{"formula": "parallel bilayer of GaSe-type AlSe on HfSe2 midway between AbC AbbA and AbC BccB stacking", "case": "sites lettered from the bottom, anions in capitals, strained to a common lattice", "xc": "DFT (LDA)", "remark": "not checked against measurements", "energy relative to AbC AbbA stacking [meV per unit cell]": 24.54, "vertical separation between the closest atomic planes of neighboring layers [Å]": 3.159, "potential step ΔV (upper minus lower vacuum) [mV]": 117.2}
{"formula": "a bilayer of GaSe-type Ga2SSe (Se-Ga-Ga-S from the bottom) on HfS2 in AbC CaaC stacking", "case": "sites lettered from the bottom, anions in capitals, strained to a common lattice", "xc": "r2SCAN+rVV10", "remark": "not checked against measurements", "energy relative to AbC AbbA stacking [meV per unit cell]": 66.52, "vertical separation between the closest atomic planes of neighboring layers [Å]": 3.747, "potential step ΔV (upper minus lower vacuum) [mV]": -125.6}
{"formula": "a bilayer of GaSe-type GaInS2 (S-Ga-In-S from the bottom) on ZrS2 midway between AbC AbbA and AbC BccB stacking", "case": "sites lettered from the bottom, anions in capitals, strained to a common lattice", "xc": "optB86b-vdW", "remark": "not checked against measurements", "energy relative to AbC AbbA stacking [meV per unit cell]": 23.54, "vertical separation between the closest atomic planes of neighboring layers [Å]": 3.126, "potential step ΔV (upper minus lower vacuum) [mV]": -338.8}
{"formula": "a bilayer of GaSe-type Ga2SSe (S-Ga-Ga-Se from the bottom) on SnS2 midway between AbC AbbA and AbC BccB stacking", "case": "sites lettered from the bottom, anions in capitals, strained to a common lattice", "xc": "r2SCAN+rVV10", "remark": "not checked against measurements", "energy relative to AbC AbbA stacking [meV per unit cell]": 14.82, "vertical separation between the closest atomic planes of neighboring layers [Å]": 3.240, "potential step ΔV (upper minus lower vacuum) [mV]": 243.0}
{"formula": "bilayer of GaSe-type GaInSe2 (Se-In-Ga-Se from the bottom) on SnSe2 with its upper layer shifted 5/12 of the cell's long diagonal from AbC CaaC stacking", "case": "sites lettered from the bottom, anions in capitals, strained to a common lattice, AbC AbbA is at 1/3", "xc": "r2SCAN+rVV10", "remark": "not checked against measurements", "energy relative to AbC AbbA stacking [meV per unit cell]": 9.20, "vertical separation between the closest atomic planes of neighboring layers [Å]": 3.225, "potential step ΔV (upper minus lower vacuum) [mV]": 315.3}
{"formula": "bilayer of GaSe-type GaInS2 (S-In-Ga-S from the bottom) on SnS2 in AbC BccB stacking", "case": "sites lettered from the bottom, anions in capitals, strained to a common lattice", "xc": "HSE06-D3(BJ) on r2SCAN+rVV10 geometries", "remark": "not checked against measurements; sensitive to the layer spacing, which this method didn't relax", "energy relative to AbC AbbA stacking [meV per unit cell]": 0.24}
{"formula": "bilayer of GaSe-type Ga2SSe (S-Ga-Ga-Se from the bottom) on PtSe2 midway between AbC AbbA and AbC BccB stacking", "case": "sites lettered from the bottom, anions in capitals, strained to a common lattice", "xc": "rev-vdW-DF2", "remark": "not checked against measurements; sensitive to the choice of valence shells", "energy relative to AbC AbbA stacking [meV per unit cell]": 22.32, "vertical separation between the closest atomic planes of neighboring layers [Å]": 3.185}
{"formula": "bilayer of GaSe-type GaInS2 (S-Ga-In-S from the bottom) on PtSe2 midway between AbC AbbA and AbC BccB stacking", "case": "sites lettered from the bottom, anions in capitals, strained to a common lattice", "xc": "rev-vdW-DF2", "remark": "not checked against measurements; sensitive to the choice of valence shells", "energy relative to AbC AbbA stacking [meV per unit cell]": 25.67, "vertical separation between the closest atomic planes of neighboring layers [Å]": 3.151}